First-principles data

Compound  Symmetry  Case  Theory  Remark  Result
FrLuS₂  No. 166  -  HSE06  -  cell parameter a 4.037 Å; c-axis lattice parameter 24.45 Å; ρ_calc 6.671 g/cm^3; mean nearest-neighbour (NN) spacing 2.932 Å; average distance between Lu and its 6 nearest neighbours 2.734 Å
HfTaMn₂ (110) surface  No. 123  film thickness 4.3 Å  PBEsol  -  mean nearest-neighbour (NN) spacing 2.465 Å; slab thickness between the outermost nuclei 2.405 Å; shortest interatomic distance 2.420 Å
MgAg3Ga3  -  (10-11) film, about 13 Å thick (on the ordered crystal's own axes), with Zn for the outermost Ag  SOGGA  -  WF 4.16 eV
BaAu₂InSn  No. 129  -  PET-MAD-S 1.6 (machine-learned potential)  without LO-TO splitting  highest optical phonon frequency at Γ 144 1/cm
MgSc2Zn  Fm-3m  Ga substituting for Zn, 1 in 8  r²SCAN  -  near-Fermi-level density of states (DOS, window half-width ≈ 0.4 eV) 0.810 states/eV per atom
HgSnS (010) surface  No. 11  film thickness 11.9 Å  PBEsol+D3(BJ)  -  CBM depth below vacuum 4.17 eV
ScGaAl₂O₆ (101̄0) surface  No. 164  film thickness 10.9 Å  r²SCAN  -  surface formation energy 1.36 J/m^2
Cs₂K₂OsO₄ (010) surface  No. 12  film thickness 9.6 Å  HSE06  -  CBM depth below vacuum 1.99 eV